Calculated properties

We ran r²SCAN-D4//ωB97X-D3(BJ) on the gas-phase dissociation Mo(allyl)(CO)2 → Mo(allyl)(CO) + CO (remark: not checked against measurements; a ground state's spin is unsure) and found that its bond dissociation energy at 0 K is 2.03 eV. When the gas-phase dissociation nHexNH2 → NH2CH2CH2CH2CH2 + C2H5 (parent molecule: hexylamine) is calculated with CCSD(T)//ωB97X-D3(BJ) (remark: not checked against measurements), the bond dissociation energy at 0 K is 3.74 eV. When Cl atom loss from gaseous SnClBr2 to form SnBr2 is calculated with r²SCAN-D4//ωB97X-D3(BJ) (remark: not checked against measurements), the bond dissociation energy at 0 K is 2.11 eV. We ran B2GP-PLYP-D3(BJ)//ωB97X-D3(BJ) on O atom loss from gaseous IrO2H2 to form Ir(O)H2 (remark: not checked against measurements) and found that its bond dissociation energy at 0 K is 4.99 eV. When the gas-phase dissociation BF3(SMe2) → BF2(SMe2) + F is calculated with B2GP-PLYP-D3(BJ)//ωB97X-D3(BJ) (remark: not checked against measurements), the bond dissociation energy at 0 K is 7.15 eV. We ran CCSD(T)//ωB97X-D3(BJ) on F atom loss from gaseous SiF2(NH2) to form SiF(NH2) (remark: not checked against measurements) and found that its bond dissociation energy at 0 K is 4.52 eV. We ran PBE0-D3(BJ)//ωB97X-D3(BJ) on the gas-phase dissociation SiH2Me2 → SiHMe2 + H (remark: not checked against measurements) and found that its bond dissociation energy at 0 K is 3.77 eV. We ran PBE0-D3(BJ)//ωB97X-D3(BJ) on the gas-phase dissociation acnac → CH3CCHC(O)CH3 + NMe (parent molecule: the neutral radical of the 4-methylamino-3-penten-2-onato ligand) (remark: not checked against measurements) and found that its bond dissociation energy at 0 K is 4.01 eV. When the gas-phase dissociation InMe2(nPr) → InMe2 + nPr is calculated with B2GP-PLYP-D3(BJ)//ωB97X-D3(BJ) (remark: not checked against measurements), the bond dissociation energy at 0 K is 2.49 eV. We ran r²SCAN-D4//ωB97X-D3(BJ) on the gas-phase dissociation CuCl(NH2) → Cu(NH2) + Cl (remark: not checked against measurements; the double hybrid and the other functionals disagree) and found that its bond dissociation energy at 0 K is 4.00 eV. We ran CCSD(T)//ωB97X-D3(BJ) on the gas-phase dissociation BCl3(NHMe2) → BCl3 + HNMe2 (remark: not checked against measurements) and found that its bond dissociation energy at 0 K is 1.44 eV. We ran PBE0-D3(BJ)//ωB97X-D3(BJ) on the gas-phase dissociation MgCl(OSiMe3) → Mg(OSiMe3) + Cl (remark: not checked against measurements) and found that its bond dissociation energy at 0 K is 4.65 eV. When the loss of OH from ZrF2(OH) to give ZrF2 in the gas phase is calculated with B2GP-PLYP-D3(BJ)//ωB97X-D3(BJ) (remark: not checked against measurements; a ground state's spin is unsure), the bond dissociation energy at 0 K is 5.79 eV. When F atom loss from gaseous IrOF3 to form IrOF2 is calculated with PBE0-D3(BJ)//ωB97X-D3(BJ) (remark: not checked against measurements), the bond dissociation energy at 0 K is 2.83 eV. We ran PBE0-D3(BJ)//ωB97X-D3(BJ) on the gas-phase dissociation GaCl2(OSiMe3) → GaCl2 + OSiMe3 (remark: not checked against measurements) and found that its bond dissociation energy at 0 K is 4.25 eV. When Br atom loss from gaseous TeBr2 to form TeBr is calculated with PBE0-D3(BJ)//ωB97X-D3(BJ) (remark: not checked against measurements), the bond dissociation energy at 0 K is 2.10 eV.